Calculated properties

Task: estimate the PBEsol on HSE06 geometries result for an indium-site vacancy in bixbyite In2O3 (Ia-3) (charge +1, spin 1, on the In site with 6 O at a mean 2.19 Å, about C1 symmetry, nucleus: In with 6 O at 2.07 to 2.29 Å, 2.29 Å from the atom with the most spin) (remark: a lower, rearranged state exists; the state is in doubt; the isotropic part lacks core polarization).
Answer: ¹¹⁵In isotropic hyperfine constant -53.0 MHz and ¹¹⁵In anisotropic HF coupling A_aniso (A∥ = A_iso + 2A_aniso) -0.38 MHz